| Compound | Case | Theory | Remark | Electric quadrupole coupling constant C_Q of the O-17 nucleus [MHz] | EFG asymmetry parameter η |
|---|---|---|---|---|---|
| low-density a-InGaZnO₄ (ρ = 4.75 g/cm³) | O atom (bonded to 4 In; 3.36 Å from the defect) at interstitial H (charge -1; as H on metal; nearest metals Zn at 1.7 Å, In at 2.2 Å, In at 2.2 Å, Ga at 2.9 Å and In at 3.3 Å) | r2SCAN | such values missed their lab check; a learned potential made the glass; usually not the lowest form at this charge; includes a lasting rearrangement of the glass | 3.74 | 0.40 |